DFT results

[r²SCAN] Sr2BiTaO6 [Pmm2, No. 25], at 4 GPa (remark: doubtful): hole mass (harmonic mean over directions) = 1.171 m_e
[PBE+U] KLiMn3O6 [C2, No. 5], at 12 GPa (remark: doubtful): hole mass (harmonic mean over directions) = 7.672 m_e
[r²SCAN] BaSrHfZrO6 [Pmmm, No. 47] (remark: doubtful): hole mass (harmonic mean over directions) = 1.296 m_e
[revPBE+D3(BJ)] Na5SrCaP3 [I-4m2, No. 119]: hole mass (harmonic mean over directions) = 0.842 m_e
[PBEsol] Zn8S5Se3 [P3m1], +1% biaxial strain in the (0001) plane: hole mass (harmonic mean over directions) = 0.393 m_e, energy relative to the unstrained cell = 1.596 meV/atom, mean in-plane stress, positive in tension = 1.416 GPa
[LAK] Ba4PbSn5O15 [P4/mmm, No. 123], +2.25% shear deformation between [100] and [001] (remark: doubtful): hole mass (harmonic mean over directions) = 1.303 m_e
[PBE] HfGeSi2O8 [P2221]: hole mass (harmonic mean over directions) = 2.060 m_e, energy relative to the C222 order = -32.24 meV/atom
[WC] PbMgSeTe [P3m1, No. 156], in the PbCdSeTe lattice: hole mass (harmonic mean over directions) = 0.464 m_e
[PBEsol] ScTaO4 [P21], on the lattice of YTaO4 (remark: doubtful): hole mass (harmonic mean over directions) = 1.911 m_e
[PBE] MgSnZn2O4 [P-42m, No. 111], +0.8% [001] uniaxial strain (remark: doubtful): hole mass (harmonic mean over directions) = 1.707 m_e
[SCAN] cubic cesium tin bromide [Pm-3m, No. 221]: hole mass (harmonic mean over directions) = 0.062 m_e
[PBE] Ga2AlPAs2 [Imm2], -1% biaxial strain in the (001) plane: hole mass (harmonic mean over directions) = 0.168 m_e, energy relative to the unstrained cell = 1.765 meV/atom, mean in-plane stress, positive in tension = -1.186 GPa